Computed values

[r2SCAN] 4H-SiC, oxygen–hydrogen complex (O_i–H_i), total magnetization (μB): 1 for q = 0, 0 for q = -1, metastable minimum for q = 0 (remark: one charge is never the lowest (negative U); such values missed their lab check): accepting-mode phonon energy ħΩ for charge state 0, along the 0/-1 configuration coordinate = 69 meV, lattice relaxation energy in charge state -1, starting from the relaxed structure of charge state 0 = 0.55 eV, S (q = -1, from the q = 0 geometry) = 6.1, accepting-mode phonon energy ħΩ for charge state -1, along the 0/-1 configuration coordinate = 85 meV, emission FWHM at 0 K for electron capture in charge state 0 = 0.56 eV
[HISS] monoclinic HfO2 [P21/c], vacancy–calcium complex (V_O–Ca_Hf), at the O site with 3 Hf neighbors (average distance 2.08 Å), spin moment 0 μB in the +2 charge state and 1 μB in the +1 charge state, with the +2 charge state in a metastable structure (remark: may be a broken-symmetry spin state; one charge is never the lowest (negative U); such values missed their lab check): accepting-mode phonon energy ħΩ for charge state +2, along the +2/+1 configuration coordinate = 27 meV, lattice relaxation energy in charge state +1, starting from the relaxed structure of charge state +2 = 1.48 eV, S (q = +1, from the q = +2 geometry) = 45, accepting-mode phonon energy ħΩ for charge state +1, along the +2/+1 configuration coordinate = 29 meV, emission FWHM at 0 K for electron capture in charge state +2 = 0.56 eV